| Formula | Case | Method | Remark | C_Q(¹¹⁵In) [MHz] |
|---|---|---|---|---|
| amorphous InGaZnO4 | In atom (bonded to 6 O; to 5 O without the defect; 3.86 Å from the defect) at interstitial H (charge -1; as H on metal; nearest metals In at 1.7 Å, Ga at 1.9 Å, Ga at 2.9 Å, In at 3.4 Å and In at 3.5 Å) | HSE06 on r2SCAN geometries | such values missed their lab check, which had only other elements; a learned potential made the glass; usually not the lowest form at this charge | -199 |